First-principles data

CrAl12, (001)-oriented slab, ≈8 Å thick, Al → Zn substitution at the outermost Al sites
functional: GGA-PBEsol
DOS within ~0.2 eV of E_F: 0.444 states/eV per atom
maximum site-projected spin moment: 2.000 Bohr magnetons

CuCoAl (space group P-62m)
functional: revTPSS
DOS within ~0.4 eV of E_F: 0.614 states/eV per atom
spin polarization ratio near the Fermi energy: -28.56 %
maximum site-projected spin moment: 1.187 Bohr magnetons

Hf5TiC6 (space group P-3m1), neutral C vacancy (site 2 of 3), relative to the pure elements, supercell of 36 atoms
functional: HSE
remark: doubtful: it includes the strain energy of another functional's geometry
defect formation enthalpy ΔH_f: 0.51 eV

CaY2Se4 (space group Imma)
functional: LDA
remark: doubtful: it includes the strain energy of another functional's geometry
formation energy per atom: -1.96 eV/atom

Mn2Al3Ga3 (space group C222)
functional: BLYP
magnetization M: 0.49 μB/atom

Ca6RuO8 (space group Fm-3m), Fe substituting for Ru, 1 in 4
functional: r²SCAN
cell length a: 9.430 angstrom
average of the 6 shortest interatomic distances from the doping site: 2.099 angstrom
atomic volume change ΔΩ/Ω_0: 0.141 %

Pd3Sn2S2 (space group I2_13), neutral Sn vacancy, cell size N_atoms = 28
functional: HSE
remark: doubtful: the cells may differ in a second way, such as a distortion that only some of them made, so their differences needn't come from the stated change
DOS within ~0.4 eV of E_F: 0.266 states/eV per atom

MoCuAl4 (space group P4/mmm), (101) surface, 10.1 Å film
functional: r2SCAN+SOC
vacuum work function: 4.41 eV